First-principles data

| Compound | Symmetry | Theory | Lowest optical-branch frequency at the BZ center (negative for an imaginary mode) [cm-1] |
|---|---|---|---|
| Nb1 Ta1 | Cmmm | DFT-PBE | 111.3 |